Computed values

compound & symmetry & system & functional & remark & result \\
\hline
M-type lutetium tantalate & - & substitutional Zn impurity at the Ta site, substitution level 1/4 & OFR2 & doubtful: it includes the strain energy of another functional's geometry & substitutional energy 10.7 eV \\
IrZr$_{2}$P(010) slab & P2$_{1}$/m, No. 11 & slab thickness = 3.8 Å & r2SCAN & - & mean nearest-neighbor separation 2.553 angstrom; vertical distance between the film's topmost and bottommost nuclei 2.031 angstrom; minimum interatomic distance 2.548 angstrom \\
PbFrCO$_{3}$F & P-6m2, No. 187 & neutral missing Fr atom, 28-site supercell, all Δμ = 0 relative to the elemental phases & r2SCAN & - & defect formation enthalpy ΔH$_{f}$ 5.0 eV \\
SnTi$_{4}$SiN$_{2}$ & P-6m2, No. 187 & - & LDA & - & average DOS within approximately ±0.4 eV of the Fermi level 0.575 states/eV per atom \\
TiW$_{2}$HfO$_{8}$ & Immm, No. 71 & - & HSE06 & - & computed electronic band gap 0.0 eV \\
CuPdHf$_{4}$(110) slab & P4/mmm, No. 123 & slab thickness = 11.2 Å & r²SCAN+D3(BJ)-ATM & - & average DOS within approximately ±0.2 eV of the Fermi level 0.713 states/eV per atom \\
V$_{3}$Se$_{4}$ & C2/m, No. 12 & - & PBEsol+SOC & - & net magnetization 0.3 Bohr magnetons per atom \\
Ni$_{2}$PtCo & I-4m2, No. 119 & neutral N interstitial, 32-site supercell, all Δμ = 0 relative to the elemental phases & r²SCAN+rVV10 & doubtful: it includes the strain energy of another functional's geometry & defect formation enthalpy ΔH$_{f}$ 1.1 eV \\